Simulation summary

Crystal & Space group & Method & Result \\
\hline
La$_{2}$Pd$_{4}$GeP$_{3}$ & P4mm, No. 99 & DFT-r2SCAN & unscreened Drude ħω_p 4.14 eV; lowest unscreened intraband plasma energy over electric-field directions 4.07 eV; ħω of the lowest plasmon 14.72 eV; percentage of solar radiation absorbed by an opaque slab 51 %; daylight transmittance of a 10 nm film 34 %; width of the hyperbolic frequency range 0.00 eV \\
rubidium aluminum molybdate & P$\bar{3}$m1, No. 164 & DFT-r2SCAN & V/N 16.7 A^3/atom \\
Ca4BiAsBr2 & P2/m & r2SCAN+rVV10 & principal EFG component V$_{zz}$ at the Bi site 12.6 ×10²¹ V/m²; EFG asymmetry parameter η at the Bi site 0.66; magnitude of the Bi quadrupole coupling constant 129 MHz; highest NQR transition frequency for Bi 20.7 MHz; principal EFG component V$_{zz}$ at the As site 4.32 ×10²¹ V/m²; EFG asymmetry parameter η at the As site 0.60 \\
ScRh$_{2}$Ga$_{3}$ & Cmcm, No. 63 & DFT-r2SCAN & number of electrons in occupied 4p states per Ga atom 2.1; normalized first moment of the occupied Ga 4p projected density of states about E$_{F}$ -3.72 eV \\
Cr$_{2}$MoV & P4/mmm, No. 123 & DFT-r2SCAN & Bader partial charge averaged over V sites 0.61 e; Bader partial charge averaged over Mo sites -0.44 e; Bader partial charge averaged over Cr sites -0.09 e \\
Ba$_{2}$Rh$_{3}$IrGe$_{4}$ & P$\bar{4}$m2, No. 115 & DFT-HSE06 & calculated band gap 0.00 eV \\
CaY5In6 & Immm & DFT-r2SCAN & C44 50.0 GPa; C55 8.7 GPa; C66 48.9 GPa \\
CsYMgSe$_{3}$ & P2$_{1}$/m, No. 11 & r2SCAN+rVV10 & energy above the ground-state hull 32 meV atom⁻¹; cohesive energy per atom 4.33 eV atom⁻¹; mass density 4.13 g cm⁻³ \\
Ni$_{2}$PdSi$_{2}$ & C2/m, No. 12 & DFT-r2SCAN & number of electrons in occupied 3d states per Ni atom 8.9; normalized first moment of the occupied Ni 3d projected density of states about E$_{F}$ -2.57 eV; number of electrons in occupied 4d states per Pd atom 9.3; normalized first moment of the occupied Pd 4d projected density of states about E$_{F}$ -3.98 eV; number of electrons in occupied 3p states per Si atom 2.9; normalized first moment of the occupied Si 3p projected density of states about E$_{F}$ -4.95 eV \\
YScRh$_{2}$Ga$_{4}$ & Amm2, No. 38 & DFT-r2SCAN & number of electrons in occupied 4d states per Y atom 2.1; normalized first moment of the occupied Y 4d projected density of states about E$_{F}$ -2.70 eV; number of electrons in occupied 3d states per Sc atom 1.7; normalized first moment of the occupied Sc 3d projected density of states about E$_{F}$ -1.94 eV; number of electrons in occupied 4d states per Rh atom 8.4; normalized first moment of the occupied Rh 4d projected density of states about E$_{F}$ -2.57 eV \\
Ni$_{3}$AsS & Pmc2$_{1}$, No. 26 & DFT-r2SCAN & density of states at the Fermi level 0.73 per eV per atom \\
Ti4Ni3 & R-3 & DFT-r2SCAN & V/N 13.8 A^3/atom \\
Co3Ni4Rh2 & C2/m & DFT-r2SCAN & ⟨V$_{Bader}$⟩(Co) 10.4 Å³; ⟨V$_{Bader}$⟩(Ni) 10.7 Å³; ⟨V$_{Bader}$⟩(Rh) 14.7 Å³ \\
YIr2Al3 & P6/mmm & DFT-r2SCAN & width of the hyperbolic frequency range 0.00 eV; mean interband ε″ (800–2500 nm) 28 \\
KAl5S8 & C2/m & DFT-r2SCAN & V/N 18.9 A^3/atom \\
ordered Zn$_{4}$As$_{2.5}$P$_{0.5}$ & F$\bar{4}$3m, No. 216 & DFT-r2SCAN & unscreened plasma frequency 3.03 eV; RMS Fermi velocity 4.32 ×10⁵ m/s; bulk resistivity × electron mean free path 25.2 ×10⁻¹⁶ Ω m² \\